Simulation summary

Task: estimate the r²SCAN+rVV10 result for triclinic C7H8N2O4S (P-1).
Answer: electron effective mass along [1−10] 8.5 m_e and electron effective mass along an axis tilted 11 degrees from [110] 14 m_e

Q: What does r²SCAN+rVV10 give for rhombohedral Ag2Cl6InTl (R3)?
A: The ab-plane effective electron mass is 0.91 m_e and the electron effective mass along c is 2.9 m_e.